DFT results

Calculations on a platinum adatom on palladium (100) with PBEsol yield a d(ad–Pd), shortest, most stable site of 2.56 Å, an adatom height at the lowest-energy site, relative to the outermost atom of the clean surface of 1.60 Å, a Bader charge at the preferred adsorption site of -0.17 e and an adatom local spin magnetic moment, magnitude, by Hirshfeld analysis at the energetically most favorable site of 0.00 Bohr magnetons.